First-principles data

## LaNbO₄ in Cmmm, same cell size and shape as ErNbO₄
PBE results
mean nearest-neighbor separation: 2.000 angstrom
average of the 6 shortest interatomic distances from the La site: 2.291 angstrom

## HfMo2Cr in P2/m, +2.25% shear strain between [010] and [100]
PBEsol results
mean nearest-neighbor separation: 2.634 angstrom
min. Mo–1NN distance: 2.613 angstrom
largest Mo–ligand distance in the first coordination shell: 3.289 angstrom

## Hf₂N₄TiZr in C2/m, under +1.5% shear between [001] and [010]
r2SCAN results
mean nearest-neighbor separation: 2.205 angstrom
min. Zr–1NN distance: 2.263 angstrom
largest Zr–ligand distance in the first coordination shell: 2.283 angstrom

## CdMgSSe in P3m1, +2.4% biaxial strain parallel to (101̄0), zero out-of-plane strain
PBE results
mean nearest-neighbor separation: 2.593 angstrom
min. Cd–1NN distance: 2.615 angstrom
largest Cd–ligand distance in the first coordination shell: 2.676 angstrom

## GeSiSn₂ in Pm, uniaxial ε_[001] = -3%, ε_⊥ = 0
PBE results
mean nearest-neighbor separation: 2.536 angstrom
min. Ge–1NN distance: 2.441 angstrom
largest Ge–ligand distance in the first coordination shell: 2.711 angstrom

## Ga₅InN₆ in P2/m, same cell size and shape as Sc₅InN₆
PBEsol results
mean nearest-neighbor separation: 2.079 angstrom
average of the 6 shortest interatomic distances from the Ga site: 2.247 angstrom

## TiFe5Co6 in P2/m, +1.5% shear strain between [001] and [010]
LDA results
mean nearest-neighbor separation: 2.379 angstrom
min. Fe–1NN distance: 2.365 angstrom
largest Fe–ligand distance in the first coordination shell: 2.848 angstrom

## C₆Si₅Sn in Cm, +2.4% biaxial strain parallel to (001), zero out-of-plane strain
PBEsol results
mean nearest-neighbor separation: 1.924 angstrom
min. Si–1NN distance: 1.850 angstrom
largest Si–ligand distance in the first coordination shell: 2.007 angstrom

## BrCdS₂Sb in C2/m, uniaxial ε_[100] = +3%, ε_⊥ = 0
r2SCAN results
mean nearest-neighbor separation: 2.595 angstrom
min. S–1NN distance: 2.468 angstrom
largest S–ligand distance in the first coordination shell: 3.041 angstrom

## Cu₂NiO₃ in P4₂/mmc, uniaxial ε_[110] = +2.4%, ε_⊥ = 0
PBE results
mean nearest-neighbor separation: 1.943 angstrom
min. Ni–1NN distance: 1.914 angstrom
largest Ni–ligand distance in the first coordination shell: 1.914 angstrom

## Co₅NbTa₂Ti₂ in P4/mmm, +3% biaxial strain parallel to (110), zero out-of-plane strain
PBEsol results
mean nearest-neighbor separation: 2.591 angstrom
min. Co–1NN distance: 2.509 angstrom

## Ta2NbC3 in Immm, -3.6% uniaxial strain along [100], other dimensions held
PBEsol results
mean nearest-neighbor separation: 2.180 angstrom
min. Ta–1NN distance: 2.175 angstrom
largest Ta–ligand distance in the first coordination shell: 2.223 angstrom

## GeS, sheet, +2.4% biaxial strain in its plane
PBEsol results
mean nearest-neighbor separation: 2.368 angstrom
thickness between the outermost atoms: 2.411 angstrom
min. S–1NN distance: 2.368 angstrom
largest S–ligand distance in the first coordination shell: 2.529 angstrom

## AsCa₂Rb₂Sb in P4mm, +1.5% biaxial strain parallel to (001), zero out-of-plane strain
PBEsol results
mean nearest-neighbor separation: 3.223 angstrom
min. Ca–1NN distance: 2.978 angstrom
largest Ca–ligand distance in the first coordination shell: 3.135 angstrom

## CuO₂Sn, two-dimensional structure, uniaxial Δa/a_0 = +1.6%, with a the shortest lattice vector
PBEsol results
mean nearest-neighbor separation: 2.002 angstrom
thickness between the outermost atoms: 1.509 angstrom
min. O–1NN distance: 1.915 angstrom
largest O–ligand distance in the first coordination shell: 1.951 angstrom
in-plane lateral strain: -0.719 %

## Al2Te3 in R3, +4.5% shear strain between [1-100] and [0001]
PBE results
mean nearest-neighbor separation: 2.600 angstrom
min. Te–1NN distance: 2.536 angstrom
largest Te–ligand distance in the first coordination shell: 3.019 angstrom

## GaInO₆Y₂ in P6̄m2, same cell size and shape as Sc₂InGaO₆
PBE results
mean nearest-neighbor separation: 2.029 angstrom
average of the 6 shortest interatomic distances from the Y site: 2.233 angstrom

## AlInNSb in Pm, +1.6% biaxial strain parallel to (001), zero out-of-plane strain
PBE+D3(BJ) results
mean nearest-neighbor separation: 2.211 angstrom
min. N–1NN distance: 1.886 angstrom
largest N–ligand distance in the first coordination shell: 1.935 angstrom

## MgCdSnGeO6 in R3, +2% uniaxial strain along [1-100], other dimensions held
PBEsol results
mean nearest-neighbor separation: 1.982 angstrom
min. Cd–1NN distance: 2.178 angstrom
largest Cd–ligand distance in the first coordination shell: 2.193 angstrom

## La₂OSe₂ in P2₁/c, +1.6% biaxial strain parallel to (001), zero out-of-plane strain
PBEsol results
mean nearest-neighbor separation: 2.644 angstrom
min. La–1NN distance: 2.398 angstrom
largest La–ligand distance in the first coordination shell: 2.473 angstrom

## AgAl₅MoW in P4/mmm, +3.6% biaxial strain parallel to (100), zero out-of-plane strain
r2SCAN results
mean nearest-neighbor separation: 2.772 angstrom
min. Mo–1NN distance: 2.772 angstrom
largest Mo–ligand distance in the first coordination shell: 2.987 angstrom

## GeSiTi₂ in Pmmm, under +1.12% shear between [001] and [010]
PBEsol results
mean nearest-neighbor separation: 2.615 angstrom
min. Ti–1NN distance: 2.615 angstrom
largest Ti–ligand distance in the first coordination shell: 2.892 angstrom

## HfO₄Sn in Cmmm, uniaxial ε_[010] = -1.5%, ε_⊥ = 0
PBE results
mean nearest-neighbor separation: 2.080 angstrom
min. O–1NN distance: 2.074 angstrom
largest O–ligand distance in the first coordination shell: 2.097 angstrom

## AgAu₆RbS₄ in Cm, same cell size and shape as RbKAu₆S₄
PBE results
mean nearest-neighbor separation: 2.456 angstrom
average of the 12 shortest interatomic distances from the Ag site: 3.377 angstrom

## Co₈Nb₃Ti in P4̄m2, -1.5% biaxial strain parallel to (001), zero out-of-plane strain
PBE results
mean nearest-neighbor separation: 2.464 angstrom
min. Ti–1NN distance: 2.739 angstrom
largest Ti–ligand distance in the first coordination shell: 2.859 angstrom

## GeSbZr in P4/nmm, under +4.5% shear between [100] and [001]
PBEsol results
mean nearest-neighbor separation: 2.793 angstrom
min. Zr–1NN distance: 2.808 angstrom
largest Zr–ligand distance in the first coordination shell: 3.102 angstrom

## Pb2NbHfO6 in P4/mmm
PBE results
mean nearest-neighbor separation: 2.219 angstrom
a: 4.125 angstrom

## C₅GeSi₄ in R3m, same cell size and shape as SnSi₄C₅
PBEsol results
mean nearest-neighbor separation: 1.936 angstrom
average of the 4 shortest interatomic distances from the Ge site: 1.989 angstrom

## I₂SbSe₁₆Ta₃ in F222, same cell size and shape as Ta₃NbSe₁₆I₂
PBEsol results
mean nearest-neighbor separation: 2.540 angstrom
average of the 8 shortest interatomic distances from the Sb site: 2.837 angstrom

## GeMg₂O₆Si in R3, under +3% shear between [112̄0] and [0001]
PBE results
mean nearest-neighbor separation: 1.862 angstrom
min. O–1NN distance: 1.784 angstrom
largest O–ligand distance in the first coordination shell: 2.258 angstrom

## Al₁₂NbTa₂Ti in Pmmm, under +4.5% shear between [010] and [001]
PBE results
mean nearest-neighbor separation: 2.716 angstrom
min. Ti–1NN distance: 2.708 angstrom
largest Ti–ligand distance in the first coordination shell: 2.958 angstrom

## Ge₇Si in P3m1, +3% biaxial strain parallel to (0001), zero out-of-plane strain
PBEsol results
mean nearest-neighbor separation: 2.474 angstrom
min. Si–1NN distance: 2.421 angstrom
largest Si–ligand distance in the first coordination shell: 2.488 angstrom